Simulation summary

KAu<sub>3</sub>Sn<sub>3</sub> (Pmmn), r2SCAN structure, axes a < b < c | r²SCAN + Boltzmann transport with a constant mean free path (remark: not checked against measurements) | relative resistivity change in a transverse magnetic field (orbital effect, averaged over three axes, B times mean free path of 100 T nm): 2.9 % | relative resistivity change in a transverse magnetic field (orbital effect, averaged over three axes, B times mean free path of 1000 T nm): 61 % | orbital contribution to the longitudinal magnetoresistance at Bλ = 100 T nm, averaged over x, y and z: 1.6 % | orbital contribution to the longitudinal magnetoresistance at Bλ = 1000 T nm, averaged over x, y and z: 26 %
C54 TiGe<sub>2</sub>, r2SCAN structure, axes a < b < c | HSE06 + Boltzmann transport with a constant mean free path (remark: not checked against measurements) | relative resistivity change in a transverse magnetic field (orbital effect, averaged over three axes, B times mean free path of 100 T nm): 0.69 % | relative resistivity change in a transverse magnetic field (orbital effect, averaged over three axes, B times mean free path of 1000 T nm): 26 % | orbital contribution to the longitudinal magnetoresistance at Bλ = 100 T nm, averaged over x, y and z: 0.30 % | orbital contribution to the longitudinal magnetoresistance at Bλ = 1000 T nm, averaged over x, y and z: 10 %
BaSb<sub>3</sub> (C2/m), r2SCAN structure, axes c < b < a | PBEsol + Boltzmann transport with a constant mean free path (remark: not checked against measurements; without dispersion, so weakly bound layers or chains may lie too far apart) | relative resistivity change in a transverse magnetic field (orbital effect, averaged over three axes, B times mean free path of 100 T nm): 3.1 % | relative resistivity change in a transverse magnetic field (orbital effect, averaged over three axes, B times mean free path of 1000 T nm): 92 % | orbital contribution to the longitudinal magnetoresistance at Bλ = 100 T nm, averaged over x, y and z: 0.89 % | orbital contribution to the longitudinal magnetoresistance at Bλ = 1000 T nm, averaged over x, y and z: 15 %
orthorhombic ScRuSi, r2SCAN structure, axes b < a < c | PBEsol + Boltzmann transport with a constant mean free path (remark: not checked against measurements) | relative resistivity change in a transverse magnetic field (orbital effect, averaged over three axes, B times mean free path of 100 T nm): 1.4 % | relative resistivity change in a transverse magnetic field (orbital effect, averaged over three axes, B times mean free path of 1000 T nm): 42 % | orbital contribution to the longitudinal magnetoresistance at Bλ = 100 T nm, averaged over x, y and z: 0.81 % | orbital contribution to the longitudinal magnetoresistance at Bλ = 1000 T nm, averaged over x, y and z: 19 %
Ba<sub>7</sub>Al<sub>4</sub>Ge<sub>9</sub> (Fmm2), r2SCAN structure, axes c < a < b | HSE06 + Boltzmann transport with a constant mean free path (remark: not checked against measurements) | relative resistivity change in a transverse magnetic field (orbital effect, averaged over three axes, B times mean free path of 100 T nm): 3.8 % | relative resistivity change in a transverse magnetic field (orbital effect, averaged over three axes, B times mean free path of 1000 T nm): 110 % | orbital contribution to the longitudinal magnetoresistance at Bλ = 100 T nm, averaged over x, y and z: 1.4 % | orbital contribution to the longitudinal magnetoresistance at Bλ = 1000 T nm, averaged over x, y and z: 21 %
CaCu5-type LaCu<sub>5</sub>, r2SCAN structure | LAK + Boltzmann transport with a constant mean free path (remark: not checked against measurements) | relative resistivity change in a transverse magnetic field (orbital effect, averaged over three axes, B times mean free path of 100 T nm): 2.4 % | relative resistivity change in a transverse magnetic field (orbital effect, averaged over three axes, B times mean free path of 1000 T nm): 55 % | orbital contribution to the longitudinal magnetoresistance at Bλ = 100 T nm, averaged over x, y and z: 1.1 % | orbital contribution to the longitudinal magnetoresistance at Bλ = 1000 T nm, averaged over x, y and z: 17 %
BaAu2 (P6/mmm), r2SCAN structure | r²SCAN + SOC + Boltzmann transport with a constant mean free path (remark: not checked against measurements) | relative resistivity change in a transverse magnetic field (orbital effect, averaged over three axes, B times mean free path of 100 T nm): 1.2 % | relative resistivity change in a transverse magnetic field (orbital effect, averaged over three axes, B times mean free path of 1000 T nm): 43 % | orbital contribution to the longitudinal magnetoresistance at Bλ = 100 T nm, averaged over x, y and z: 0.56 % | orbital contribution to the longitudinal magnetoresistance at Bλ = 1000 T nm, averaged over x, y and z: 10 %
LiRh<sub>3</sub> (Imm2), r2SCAN structure, axes a < c < b | LAK + Boltzmann transport with a constant mean free path (remark: not checked against measurements) | relative resistivity change in a transverse magnetic field (orbital effect, averaged over three axes, B times mean free path of 100 T nm): 1.0 % | relative resistivity change in a transverse magnetic field (orbital effect, averaged over three axes, B times mean free path of 1000 T nm): 32 % | orbital contribution to the longitudinal magnetoresistance at Bλ = 100 T nm, averaged over x, y and z: 0.20 % | orbital contribution to the longitudinal magnetoresistance at Bλ = 1000 T nm, averaged over x, y and z: 5.9 %